MnFeIrSi in F-43m was studied in r2SCAN, where its colour CIELAB (L*) equals 74, its colour CIELAB (a*) equals 0.00, its colour CIELAB (b*) equals -4 and its colour CIELAB (C*) equals 4.